PW91 gives rock-salt scandium nitride(001) surface (d_slab = 11.2 Å) (remark: doubtful: it includes the strain energy of another functional's geometry) a surface formation energy of 1.1 J m-2.

DFT (PBE) predicts that CdMnTe2(11-20) surface in P-3m1 (d_slab = 6.4 Å) has a surface formation energy of 0.3 J m-2.

PET-OMAD-S (machine-learned potential) predicts that the (110) surface of TaVC2 in P4/mmm (8.6 Å film) has a surface formation energy of 1.4 J m-2.

DFT (r2SCAN) predicts that hcp ruthenium(0001) surface (d_slab = 10.7 Å) (remark: doubtful: it includes the strain energy of another functional's geometry) has a surface formation energy of 2.8 J m-2.

PET-MAD-S 1.6 (machine-learned potential) predicts that the (11-20) surface of Cd5STe4 in R3m (6.9 Å film) has a surface formation energy of 0.3 J m-2.

DFT (PBE) gives the (10-10) surface of wurtzite GaN in P63mc (5.5 Å film) (remark: doubtful: it includes the strain energy of another functional's geometry) a surface formation energy of 1.9 J m-2.

DFT (PBEsol) gives the (010) surface of Ga3AlPAs3 in Cm (9.9 Å film) a surface formation energy of 0.8 J m-2.

DFT (PBE) gives LaNiZnSi(100) surface in Cmmm (d_slab = 8.3 Å) a surface formation energy of 1.1 J m-2.

PET-OMAD-S (machine-learned potential) gives SC16 gallium arsenide(001) surface (d_slab = 7.1 Å) a surface formation energy of 0.3 J m-2. Experimentally, GaAs (zinc-blende, F-43m) has a surface energy of 0.86 J/m² ((110) face).

DFT (PBE) gives ordered AlP0.5As0.5(11-20) surface in P3m1 (d_slab = 4.0 Å) a surface formation energy of 0.6 J m-2.

PBEsol+D3(BJ) gives ordered CdS0.5Se0.5(010) surface in Pmc2_1 (d_slab = 21.9 Å) (remark: doubtful: it includes the strain energy of another functional's geometry) a surface formation energy of 0.6 J m-2.

DFT (PBE) gives the (10-10) surface of MoRuP in P-62m (21.0 Å film) a surface formation energy of 2.5 J m-2.

DFT (PBE) gives B2 HfCo(110) surface (d_slab = 8.9 Å) a surface formation energy of 1.7 J m-2.

r²SCAN+D3(BJ)-ATM predicts that InGaS3(11-20) surface in R3c (d_slab = 9.5 Å) (remark: doubtful: it includes the strain energy of another functional's geometry) has a surface formation energy of 0.5 J m-2.

DFT (PBEsol) gives fluorite-type lanthanum dihydride(110) surface (d_slab = 9.9 Å) a surface formation energy of 0.9 J m-2.

RPBE+D3 predicts that InAl2As3(010) surface in Imm2 (d_slab = 18.7 Å) (remark: doubtful: it includes the strain energy of another functional's geometry) has a surface formation energy of 0.9 J m-2.

PET-OMat-S (machine-learned potential) predicts that ordered NbAs0.5P0.5(010) surface in Imm2 (d_slab = 5.1 Å) has a surface formation energy of 2.4 J m-2.

DFT (PBE) predicts that K2PtSi2(11-20) surface in P-3m1 (d_slab = 11.5 Å) (remark: doubtful: the cells may differ in a second way, such as a distortion that only some of them made, so their differences needn't come from the stated change) has a surface formation energy of 0.1 J m-2.

DFT (PBE) predicts that Nb3TiO8(010) surface in Cmmm (d_slab = 3.5 Å) has a surface formation energy of 1.0 J m-2.

DFT (PBEsol) gives TiTaGe2Si2(100) surface in C2 (d_slab = 6.4 Å) a surface formation energy of 2.0 J m-2.

DFT (LDA) gives TiCuAl4(100) surface in P4/nmm (d_slab = 8.1 Å) (remark: doubtful: it includes the strain energy of another functional's geometry) a surface formation energy of 0.7 J m-2.

DFT (PBE) gives the (11-20) surface of CuPt-ordered Ga2AsSb in R3m (6.4 Å film) a surface formation energy of 0.5 J m-2.

DFT (PBE) predicts that the (001) surface of YO in Fm-3m (9.6 Å film) has a surface formation energy of 0.7 J m-2.

DFT (PBEsol) gives gamma-aluminum hydride(010) surface (d_slab = 11.0 Å) a surface formation energy of 0.5 J m-2.